α-cristobalite SiO2(101) with 4.9 single Si-OH groups per nm², etch step (*NH)2(*O)SiF + HF(g) + HF(g) → (*NH)(*O)SiF2···*NH2 + HF(g) (HF adding across the Si-N back bond, with a second HF as the proton's relay; NH in place of two of the site's O neighbours), 1.63 nm^2 surface supercell by r²SCAN+rVV10 (remark: the saddle covers only a later part of the step) -> Si-F separation at the saddle point (bond formed in the reaction) 2.32 Å, F-H separation at the saddle point (bond formed in the reaction) 1.16 Å, N-H separation at the saddle point (bond formed in the reaction) 1.06 Å, F-H distance at the transition state, a bond that the reaction breaks, shorter of two 1.12 Å, F–H distance at the saddle point, longer of two bonds broken by the reaction 1.64 Å, lower bound on the imaginary frequency of the transition state 163 cm^-1
(2×1) Si(100) with H on every dimer atom, one each, etch step (*Ge)2(*GeH)SiF + HF(g) → (*Ge)2SiF2 + *GeH2 (HF breaking the Si-Ge dimer bond; Ge in place of three of the site's Si neighbours), 1.18 nm^2 surface supercell by r²SCAN+rVV10 -> Si-F separation at the saddle point (bond formed in the reaction) 2.05 Å, Ge-H separation at the saddle point (bond formed in the reaction) 2.07 Å, r(F-H) at the TS, bond broken 1.00 Å, r(Si-Ge) at the TS, bond broken 2.96 Å, lower bound on the imaginary frequency of the transition state 273 cm^-1